First-principles data

Compound  Space group  Case  Method  Remark  Result
H2HgNCl  Pmma  -1% uniaxial strain along [010]  SCAN+rVV10  -  volume 15 Å³ per atom
LaZnAs  P63/mmc  -  PET-MAD-S 1.6 (machine-learned potential)  without LO-TO splitting  top optical phonon 220 cm⁻¹
CsLi2Sb  R-3m  -  AM05  -  hole mass (harmonic mean over directions) 0.312 m_e
In7PAs6  R3m  +2% uniaxial deformation along [11-20], cell otherwise fixed  HISS  -  calculated band gap 0.8 eV